{"formula": "OH-terminated α-cristobalite SiO2(101) with 4.9 OH nm⁻² as single silanols", "case": "reaction O-H* + InMe2(dmp) → O-InMe(dmp)* + CH4 (first ligand exchange; dmp = 3-dimethylaminopropyl), in-plane supercell area of 1.63 nm²", "xc": "r2SCAN+rVV10", "ε_HOMO of the product slab relative to the vacuum level after removal of any volatile product [eV]": -5.90, "vacuum-aligned lowest empty level of the slab after reaction and purge of any gaseous product [eV]": -0.86, "change in outward dipole moment per cell from the pre-reaction to the post-reaction surface (any gaseous product removed) [e Å]": 0.84}
{"formula": "bare MgO(100)", "case": "etch step CF3I(g) → CF3 (on 2 Mg and 1 O) + I (on 2 Mg), with the surface's Mg-O parted (CF3I breaking its C-I bond), 1.41 nm² cell", "xc": "r2SCAN+rVV10", "slab HOMO energy vs. vacuum before the reaction step [eV]": -5.46, "lowest unoccupied orbital energy of the initial slab on the absolute vacuum scale [eV]": -1.39, "transition-state shift in the cell's outward dipole moment, referenced to the surface before the step [e Å]": -0.57}
{"formula": "hydrogen-passivated Ge(100)-2×1 surface with one hydrogen atom on each dimer atom", "case": "etch step (*Ge)2(*GeH)GeBr + HCl(g) → (*Ge)2GeBrCl + *GeH2 (HCl breaking the Ge-Ge dimer bond), simulation cell of 1.28 nm²", "xc": "r2SCAN+rVV10", "remark": "its k-points omit Γ, so the gap may be too wide", "slab HOMO energy vs. vacuum before the reaction step [eV]": -5.21, "lowest unoccupied orbital energy of the initial slab on the absolute vacuum scale [eV]": -3.82}
{"formula": "bare p(2×2)-reconstructed Si0.5Ge0.5(100) with buckled dimers", "case": "etch step (*GeI)(*Si)2SiI → (*Si)2SiI2 + *Ge (I moving from its neighbour; once the site has reacted with 1 I2), simulation cell of 1.22 nm²", "xc": "r2SCAN+rVV10", "remark": "its k-points omit Γ, so the gap may be too wide; one random arrangement of the alloy", "slab HOMO energy vs. vacuum before the reaction step [eV]": -5.53, "lowest unoccupied orbital energy of the initial slab on the absolute vacuum scale [eV]": -4.85}
{"formula": "β-Si3N4(0001) with 6.0 NH2 and 6.0 NH per nm²", "case": "reaction N-SiF3* + NH3 → N-SiF2(NH2)* + HF (co-reactant's ligand exchange; following N-H* + SiF4 → N-SiF3* + HF; the grafted Si is bonded to one NH of the surface), 1.50 nm² cell", "xc": "r2SCAN+rVV10", "slab HOMO energy vs. vacuum before reaction [eV]": -4.83, "position of the initial slab's lowest empty electronic state relative to E_vac [eV]": -0.83, "ε_HOMO of the product slab relative to the vacuum level after removal of any volatile product [eV]": -4.78, "vacuum-aligned lowest empty level of the slab after reaction and purge of any gaseous product [eV]": -0.83}
{"formula": "hydroxylated α-phase Al2O3(0001) at 15.3 bridging OH per nm²", "case": "reaction O-SiH3* + H2O → O-SiH2(OH)* + H2 (co-reactant's ligand exchange; following O-H* + SiH3(NiPr2) → O-SiH3* + HNiPr2; the grafted Si is bonded to one O of the surface), in-plane supercell area of 1.37 nm²", "xc": "r2SCAN+rVV10", "ε_HOMO of the product slab relative to the vacuum level after removal of any volatile product [eV]": -6.10, "vacuum-aligned lowest empty level of the slab after reaction and purge of any gaseous product [eV]": -0.84, "change in outward dipole moment per cell from the pre-reaction to the post-reaction surface (any gaseous product removed) [e Å]": -0.21}
{"formula": "H-saturated diamond(111) with every topmost C atom capped by one H", "case": "etch step (*C)2CH2 → the surface without it + CH2(g) (CH2 leaving; once the site has reacted with 1 H2), simulation cell of 0.88 nm²", "xc": "r2SCAN+rVV10", "remark": "its k-points omit Γ, so the gap may be too wide", "slab HOMO energy vs. vacuum before the reaction step [eV]": -3.95, "lowest unoccupied orbital energy of the initial slab on the absolute vacuum scale [eV]": -0.60, "position of the slab's highest occupied electronic level after the step and loss of any gaseous product (vacuum level set to zero) [eV]": -3.26}
{"formula": "fluorinated monoclinic ZrO2(-111), with 18.0 F per nm²", "case": "etch step HCl(g) → Cl (on 1 Zr) + H (on 1 O), with the surface's Zr-F, Zr-F and Zr-F formed, and F-Zr, Zr-F and Zr-F parted (HCl splitting its H-Cl bond, starting over Zr and O), 1.33 nm² cell", "xc": "r2SCAN+rVV10", "remark": "the surface is metastable, as it has a lower form", "slab HOMO energy vs. vacuum before the reaction step [eV]": -9.63, "lowest unoccupied orbital energy of the initial slab on the absolute vacuum scale [eV]": -4.92, "dipole change Δμ per cell along the outward surface normal (adsorbed-product state minus starting surface) [e Å]": -0.22}